Rh$_{5}$Sc$_{6}$Ge [#71], neutral germanium on the rhodium site (GeRh) (site 3 of 3), 24-atom supercell, referenced to the pure elements; DFT (r2SCAN); defect formation energy: 0.83 eV